Calculations on a-Al2O3–MgO (55 mol% Al2O3, 45 mol% MgO) with r2SCAN with HSE06's shift (remark: a learned potential made the glass) yield a calculated Tauc gap of 5.05 eV and an optical constant n at 633 nm of 1.665. With DFT (r2SCAN), we obtain for amorphous Hf46Zr34Mg12Sr8 oxynitride with 6% N (remark: a learned potential made the glass) a dielectric constant κ (static) of 20.9. Calculations on amorphous Si86Ti9Y5 oxynitride with 31% N with DFT (r2SCAN) (remark: a learned potential made the glass) yield a formation energy per atom (ΔEf) of -2.307 eV per atom. Calculations on a-SiO2–B2O3 (91.3 mol% SiO2, 8.7 mol% B2O3) with DFT (r2SCAN) (remark: a learned potential made the glass) yield a dielectric constant κ (static) of 3.64.